rev-vdW-DF2//r2SCAN+rVV10 predicts that GaCl3 adsorbed on a full inhibitor layer of butanethiol (bound by BuSH → C4H9S* + ½ H2; 5.9 per nm²), less one molecule per cell, on bare Mo(110) (1.54 nm² cell) (remark: not checked against measurements) has a molecular adsorption energy (negative if bound) of -0.36 eV.
rev-vdW-DF2//r2SCAN+rVV10 predicts that Mo(CO)6 adsorbed on a full inhibitor layer of iodoethane (bound by EtI + H* → C2H5* + HI; 4.5 per nm²), less one molecule per cell, on amorphous Al2O3 with 7.2 OH/nm² (1.11 nm² cell) (remark: not checked against measurements; one patch of a glass that a learned potential made; the slab has a lower form) has a molecular adsorption energy (negative if bound) of -0.46 eV.
ωB97M-V//r2SCAN+rVV10 predicts that HfI4 adsorbed on a full inhibitor layer of butylphosphonic acid (bound by BuPO3H2 + OH* → PC4H10O3* + H2O; 3.3 per nm²) on amorphous HfO2 with 6.7 OH/nm² (1.19 nm² cell) (remark: not checked against measurements; one patch of a glass that a learned potential made) has a molecular adsorption energy (negative if bound) of -0.74 eV.
optB88-vdW//r2SCAN+rVV10 predicts that bis(cyclopentadienyl)ruthenium adsorbed on a full inhibitor layer of ethanol (bound by EtOH → C2H5O* + ½ H2; 4.7 per nm²), less one molecule per cell, on bare (111) face of copper (1.48 nm² cell) (remark: not checked against measurements) has a molecular adsorption energy (negative if bound) of -0.76 eV.
optB88-vdW//r2SCAN+rVV10 gives tricarbonyl(trimethylenemethane)ruthenium adsorbed on a full inhibitor layer of butylphosphonic acid (bound by BuPO3H2 + OH* → PC4H10O3* + H2O; 1.4 per nm²) on amorphous WO3, OH coverage 4.1 nm⁻² (native WOx model) (1.46 nm² cell) (remark: not checked against measurements; one patch of a glass that a learned potential made) a molecular adsorption energy (negative if bound) of -0.96 eV.
ωB97M-V//r2SCAN+rVV10 gives WF6 adsorbed on amorphous SiO2 with 4.1 OH/nm² (1.45 nm² cell) (remark: not checked against measurements; one patch of a glass that a learned potential made; the slab has a lower form) a molecular adsorption energy (negative if bound) of -0.55 eV.
rev-vdW-DF2//r2SCAN+rVV10 gives (cyclopentadienyl)tris(dimethylamido)hafnium adsorbed on a full inhibitor layer of pyridine (bound by pyridine → C5H4N* + ½ H2; 4.7 per nm²), less one molecule per cell, on bare (110) face of tungsten (1.48 nm² cell) (remark: not checked against measurements) a molecular adsorption energy (negative if bound) of -0.96 eV.
optB88-vdW//r2SCAN+rVV10 gives H2 adsorbed on hydroxylated monoclinic ZrO2(-111), with 4.5 bridging OH per nm², carrying the product of MoCl5 → MoCl4* + Cl* (1.33 nm² cell) (remark: not checked against measurements; the precursor's own reaction is doubtful; the reference surface relaxed to a lower form) a molecular adsorption energy (negative if bound) of -0.14 eV.
optB88-vdW//r2SCAN+rVV10 gives tricarbonyl(1,3-cyclohexadiene)ruthenium adsorbed on a full inhibitor layer of butylphosphonic acid (bound by BuPO3H2 → PC4H10O3* + ½ H2; 5.7 per nm²), less one molecule per cell, on bare (0001) face of ruthenium (1.57 nm² cell) (remark: not checked against measurements; the reference layer relaxed to a lower form) a molecular adsorption energy (negative if bound) of -0.70 eV.
rev-vdW-DF2//r2SCAN+rVV10 gives aniline adsorbed on amorphous Si3N4 with surface densities of 4.3 NH2 and 4.3 NH per nm² (1.16 nm² cell) (remark: not checked against measurements; one patch of a glass that a learned potential made; the reference surface relaxed to a lower form; the slab has a lower form) a molecular adsorption energy (negative if bound) of -0.82 eV.
r2SCAN+rVV10 predicts that bis(2,4-dimethylpentadienyl)ruthenium adsorbed on bare C54 TiSi2(001) surface (1.57 nm² cell) (remark: not checked against measurements; crowded by its periodic images; includes a rearrangement of the surface; the adsorbed molecule has a nearly broken bond; the slab has a lower form) has a molecular adsorption energy (negative if bound) of -3.71 eV.
rev-vdW-DF2//r2SCAN+rVV10 predicts that MoO2Cl2 adsorbed on a full inhibitor layer of butyltrihydroxysilane (bound by Si(nBu)(OH)3 → SiC4H11O3* + ½ H2; 5.6 per nm²) on bare TiN(100) slab (1.78 nm² cell) (remark: not checked against measurements) has a molecular adsorption energy (negative if bound) of -0.32 eV.
optB88-vdW//r2SCAN+rVV10 predicts that tricarbonyl(trimethylenemethane)ruthenium adsorbed on a full inhibitor layer of acetylacetone (enol) (bound by Hacac + OH* → C5H7O2* + H2O; 2.8 per nm²), less one molecule per cell, on Cu2O(100) with 5.6 bridging OH per nm² (a model of copper's native oxide) (1.43 nm² cell) (remark: not checked against measurements) has a molecular adsorption energy (negative if bound) of -0.80 eV.
optB88-vdW//r2SCAN+rVV10 predicts that tetrakis(dimethylamido)hafnium adsorbed on a full inhibitor layer of bis(dimethylamino)dimethylsilane (bound by SiMe2(NMe2)2 → SiC6H17N2* + ½ H2; 1.2 per nm²), less one molecule per cell, on bare Pt(111) (1.67 nm² cell) (remark: not checked against measurements) has a molecular adsorption energy (negative if bound) of -2.85 eV.